Calculated properties

At the DFT-r2SCAN level, Cu<sub>2</sub>SiSe<sub>3</sub> (#36) shows an electron polaron coupling constant α of 0.119, a binding energy of the electron polaron of 4.3 meV, an electron effective mass including polaronic renormalisation of 0.14 m0, a Fröhlich α (holes) of 0.272, a polaronic binding energy of a hole of 9.8 meV and a polaron-renormalized hole effective mass of 0.76 m0.